First-principles data

Compound & Case & Method & Remark & Result \\
\hline
4H-SiC(0001) with a monolayer of OH (one on each top Si site) & N atom (bonded to 2 C and Zr; accepting an H bond from O; one of 4 alike) of intact adsorbed Zr(NMe2)4, θ = 1.02 nm⁻² & HSE06 ΔSCF on r2SCAN+rVV10 geometries & its lab check passed, but had no case like this; an idealized termination; at best metastable, as a reacted form is lower & binding energy E_b of the nitrogen 1s level with respect to the vacuum level of the surface without adsorbates (calibrated to one measured line) 402.69 eV \\
bare (101̄0) face of AlN & surface N atom (bonded to 3 Al, and to Hf of the adsorbate; level with the adsorbate-free surface's top heavy atom) beside intact adsorbed Hf(NMe2)4, θ = 0.59 nm⁻² & r2SCAN ΔSCF on r2SCAN+rVV10 geometries & its lab check passed, but had no case like this; partly dissociated, with a bond stretched by over 18% & binding energy E_b of the nitrogen 1s level with respect to the vacuum level of the surface without adsorbates (calibrated to one measured line) 400.87 eV; N 1s BE shift from the substrate signal -0.24 eV; N 1s CLS in the initial-state approximation, relative to the substrate peak -0.16 eV; screening component of the substrate-referenced nitrogen 1s binding-energy shift -0.08 eV \\
bare GaN(10-10) & surface N atom (bonded to H and 3 Ga; level with the adsorbate-free surface's top heavy atom) beside reacted iPrOH (split into C3H7O (on Ga) and H (on N)), coverage 1.01 per nm² & PBEsol ΔSCF on r2SCAN+rVV10 geometries & its lab check passed, but had no case like this; other products may be lower & binding energy E_b of the nitrogen 1s level with respect to the vacuum level of the surface without adsorbates (calibrated to one measured line) 402.75 eV; N 1s BE shift from the substrate signal 0.67 eV \\
clean Si(100)-p(2×2) surface with asymmetric dimers & N atom (in C4H10N; bonded to 2 C, and to Si of the surface) of reacted SiH2(NEt2)2 (split into C4H12NSi (on Si) and C4H10N (on Si)), θ = 0.42 nm⁻² & r2SCAN ΔSCF on r2SCAN+rVV10 geometries & its lab check passed, but had no case like this; other products may be lower & binding energy E_b of the nitrogen 1s level with respect to the vacuum level of the surface without adsorbates (calibrated to one measured line) 402.86 eV \\
bare (010) surface of NiSi (space group Pnma, b < a and b < c) & N atom (bonded to 2 C and Hf, and to Ni of the surface) of intact adsorbed HfCp(NMe2)3, θ = 0.44 nm⁻² & PBEsol ΔSCF on r2SCAN+rVV10 geometries & its lab check passed, but had no case like this; the thin slab distorts; the surface is metastable, as it has a lower form & N 1s BE (vs. E_F, one-point calibration to experiment) 399.02 eV \\
amorphous InGaZnO4 with 6.9 OH per nm² & N atom (in C8H18N2W; bonded to C and W) of the adsorbed product of the step O-H* + O-W(NtBu)2(NMe2)* → (O)2W(NtBu)2* + HNMe2 (earlier: W(NtBu)2(NMe2)2 binds at O-H and loses NMe2 as HNMe2), coverage 0.86 per nm² & r2SCAN ΔSCF on r2SCAN+rVV10 geometries & its lab check passed, but had no case like this; one small patch, and a learned potential made the glass; the surface is metastable, as it has a lower form; the product may have lower forms & binding energy E_b of the nitrogen 1s level with respect to the vacuum level of the surface without adsorbates (calibrated to one measured line) 402.00 eV \\
hydroxylated (1̄11) face of monoclinic-phase ZrO₂ bearing 4.5 bridging OH groups per square nanometer & N atom (bonded to 2 C and Ta; one of 5 alike) of intact adsorbed Ta(NMe2)5, θ = 0.75 nm⁻² & PBEsol ΔSCF on r2SCAN+rVV10 geometries & its lab check passed, but had no case like this; at best metastable, as a reacted form is lower; a bond of the surface opens & binding energy E_b of the nitrogen 1s level with respect to the vacuum level of the surface without adsorbates (calibrated to one measured line) 401.86 eV \\
β-Si₃N₄ (0001) surface without adsorbates & N atom (in C8H21N2Si; bonded to 2 C and Si) of reacted SiH2(NEt2)2 (split into C8H21N2Si (on N and Si) and H (on Si)), θ = 0.67 nm⁻² & PBEsol ΔSCF on r2SCAN+rVV10 geometries & its lab check passed, but had no case like this; the surface is metastable, as it has a lower form; other products may be lower & binding energy E_b of the nitrogen 1s level with respect to the vacuum level of the surface without adsorbates (calibrated to one measured line) 404.71 eV; N 1s BE shift from the substrate signal 1.90 eV \\